Computed values

At the r2SCAN+rVV10 level, C16H40Br6Mg4O5 (space group I-4) shows an electron occupation of the 4p subshell per bromine atom of 5.7 and an occupied Br 4p band centre relative to the VBM of -0.90 eV.